the (110) NaCl-type cadmium sulfide surface (17.2 Å thick film) was studied in PBE (remark: doubtful: it includes the strain energy of another functional's geometry), where its surface energy γ equals 0.6 J m-2.
SnPbSi4C5Ge [Pm] was studied in PBE, where its ΔH_f equals 0.4 eV per atom.
Within LDA, CoFe [Pm-3m] is found to have an average DOS within approximately ±0.2 eV of the Fermi level of 0.816 states/eV per atom, a spin polarization near the Fermi level of -66.48 % and a maximum atom-resolved spin moment of 2.641 Bohr magnetons. In experiments on it, the ordered moment is 2.9 μB (for Fe).
Within PBE+D3(BJ), cadmium chloride (CdCl2) [R-3m] is found to have a cell parameter a of 3.856 angstrom, a c-axis lattice parameter of 17.57 angstrom, a calculated density of 4.034 g/cc, an average nearest-neighbour interatomic distance of 2.652 angstrom and a mean nearest-neighbour (NN) distance of chlorine for a coordination number of 3 of 2.652 angstrom. When it is measured, a = 3.854 Å (CdCl2 type) and the density is 4.047 g/cm³ (hexagonal, 298 K).